Calculated properties

potassium gold silver oxide (K2AuAgO4) (space group Amm2) / PBEsol / mean atomic volume 19.0 A^3/atom
intermetallic Fe3CoPtNi3 (space group Fmmm), neutral V_Pt, relative to the pure elements, supercell of 32 atoms / PET-OMat-S (machine-learned potential) / ΔEf 2.30 eV
ordered WSSe0.5Te0.5 (space group Cm), free-standing 2D crystal, 2-layer slab / LDA / directional harmonic mean hole mass ⟨1/mh*⟩⁻¹ 2.163 m₀
ordered In0.5Al0.5P0.5As0.5 (space group P-4m2) / r2SCAN / cell length a 4.087 Å / lattice constant c 11.58 Å
intermetallic SrIrCuZn (space group R3m), neutral Cu_Zn, supercell size: 32 atoms / r2SCAN / mean radial displacement of the defect's first coordination shell (positive outward) -0.018 Å / greatest distance moved by any host atom 0.024 Å
cubic BaFeO3, Cl_O, 1 out of 24 / r2SCAN (remark: doubtful) / substitution energy E_sub 0.73 eV
Cs2AgCl7 (space group I4/mmm), (010) surface, 3.8 Å film / HSE06 / ionization potential 7.20 eV
alpha-C3Mg2, (001) surface plane, film thickness 5.6 Å / LDA (remark: doubtful: it includes the strain energy of another functional's geometry) / surface formation energy 1.18 J/m²